PET-MAD-S 1.6 (machine-learned potential) gives Mo2NbS3Se3 in Cm, monoclinic (remark: doubtful: it includes the strain energy of another functional's geometry) a formation energy of -0.96 eV per atom.
r2SCAN+D3(BJ) gives VW2S4Te2 in P3m1, trigonal a formation energy of -0.69 eV per atom.
GAM gives Ag2O in Imma, orthorhombic (remark: doubtful: it relaxed to a cell whose proportions differ from the given one's by over 8%) a formation energy of 0.02 eV per atom. Experimentally, Ag2O (phase not stated) has a formation enthalpy of -31 kJ/mol, or -0.107 eV/atom (from decomposition to the elements).
MACE-MPA-0 (machine-learned potential) gives CdK2 in P6/mmm, hexagonal a formation energy of 0.07 eV per atom.
TM gives Zn2Ge3 in C2/m, monoclinic (remark: doubtful: it includes the strain energy of another functional's geometry) a formation energy of 0.19 eV per atom.
WC gives InB3P4 in Cm, monoclinic (remark: doubtful: it includes the strain energy of another functional's geometry) a formation energy of 0.12 eV per atom.
DFT-PBEsol predicts that AgNi2Sc3 in P4/mmm, tetragonal has a formation energy of -0.44 eV per atom.
hybrid DFT (HSE06) predicts that MoHgF6 in P63/mmc, hexagonal (remark: doubtful: it includes the strain energy of another functional's geometry) has a formation energy of -2.15 eV per atom.
TPSS gives Be4HgSSe4 in R3m, rhombohedral a formation energy of -0.66 eV per atom.
DFT-PBEsol predicts that Zr2Ni3Si4 in P-3m1 has a formation energy of -0.48 eV per atom.
hybrid DFT (HSE06) predicts that W3Ta5N6 in C2/m, monoclinic has a formation energy of -0.66 eV per atom.
DFT-PBEsol predicts that Ga8P4As3Sb in P3m1 has a formation energy of -0.29 eV per atom.
hybrid DFT (HSE06) predicts that Co6TaZrSc4 in I4/mmm, tetragonal has a formation energy of -0.48 eV per atom.
MS2 gives MnPbIn2Cl6 in R-3, rhombohedral (remark: doubtful: it includes the strain energy of another functional's geometry) a formation energy of -1.02 eV per atom.
PET-OMat-S (machine-learned potential) gives InHgBa in C2/m, monoclinic a formation energy of -0.49 eV per atom.
rSCAN predicts that In2B2NAs3 in Amm2 (remark: doubtful: it includes the strain energy of another functional's geometry) has a formation energy of 0.18 eV per atom.